Calculated properties

formula	space group	case	method	remark	result
orthorhombic Mg2CoO4	Cmmm	-	r2SCAN+U	-	theoretical band gap Eg 2.1 eV
rhombohedral AgCo2O4	R-3m	-	r2SCAN+U	-	crystallographic density Dx 6.46 g/cc; formation energy with respect to competing phases 114 meV per atom
GdRuO3 perovskite	-	-	r²SCAN	the magnetic order is undecided	largest local moment 6.84 μ_B; magnetization 0.00 T; energy of the lowest non-ferromagnetic order relative to the ferromagnetic state -9 meV per magnetic atom
monoclinic NaLiHgGe	P21/m	start: HSE06	G₀W₀@HSE06 with spin-orbit coupling	-	G0W0 class margin 0.50 eV; E_inv (G0W0, negative for inverted bands) -0.69 eV; lasting inversion energy from one-shot GW -0.50 eV
monoclinic Gd3Nb4O3	Cm	-	r²SCAN	-	E_f -1.8 eV atom⁻¹
rhombohedral Re3Si	R-3c	-	GGA-PBEsol	-	modulus of elasticity in shear 93 GPa; modulus of elasticity 251 GPa
tetragonal Nb2MnB2	P4/mbm	-	r²SCAN	-	E_f -0.6 eV atom⁻¹
tetragonal TaTcO4	I41md	-	HSE	-	theoretical smallest valence-to-conduction band separation at the same k-point 2.05 eV; crystallographic density Dx 8.39 g/cc; formation energy with respect to competing phases 27 meV per atom